{"formula": "CrThS₃(100) surface", "sg": "Pnma, orthorhombic", "case": "10.6 Å film", "xc": "PBEsol", "remark": "not the ground state", "surface energy [J/m2]": 0.81}
{"formula": "Cd4ZnS4Te", "sg": "R3m", "case": "(11-20) surface, 4.1 Å film", "xc": "r2SCAN", "surface energy [J/m2]": 0.27}
{"formula": "Al₅CuPtSr(010) surface", "sg": "Imm2, orthorhombic", "case": "18.2 Å film", "xc": "HSE06", "remark": "doubtful: it includes the strain energy of another functional's geometry", "surface energy [J/m2]": 1.29}
{"formula": "Sc₃CP(110) surface", "sg": "Cmcm, orthorhombic", "case": "10.0 Å film", "xc": "HSE03", "remark": "doubtful: it includes the strain energy of another functional's geometry", "surface energy [J/m2]": 1.72}
{"formula": "VFr₂OF₅(100) surface", "sg": "I4mm, tetragonal", "case": "6.3 Å film", "xc": "HISS+SOC", "remark": "doubtful: it includes the strain energy of another functional's geometry", "surface energy [J/m2]": 0.11}
{"formula": "IrNb₈(100) surface", "sg": "I4/mmm, tetragonal", "case": "19.4 Å film", "xc": "MACE-MPA-0 (machine-learned potential)", "surface energy [J/m2]": 2.37}
{"formula": "AgCuIn2Te4", "sg": "I-42m", "case": "(100) surface, 6.3 Å film", "xc": "PET-OMat-S (machine-learned potential)", "surface energy [J/m2]": 0.53}
{"formula": "PdPt₂Ge₄(11-20) surface", "sg": "R-3m, rhombohedral", "case": "9.9 Å film", "xc": "r2SCAN", "surface energy [J/m2]": 0.99}